| Crystal | Symmetry | Case | Method | Remark | Result |
|---|---|---|---|---|---|
| LaAuO2 | R-3m | +1.5% biaxial strain in the (0001) plane | HSE06 | - | calculated smallest direct gap 3.739 eV; energy relative to the unstrained cell 4.400 meV/atom; mean in-plane stress, positive in tension 2.392 GPa |
| orthorhombic LuSc2In2N5 | Imm2, orthorhombic | - | mBEEF | doubtful: it includes the strain energy of another functional's geometry | formation energy -1.12 eV per atom |